Computed values

crystal & space group & method & incompressibility [GPa] \\
\hline
Pb4SnSe5 & R-3m & r²SCAN+rVV10 & 55 \\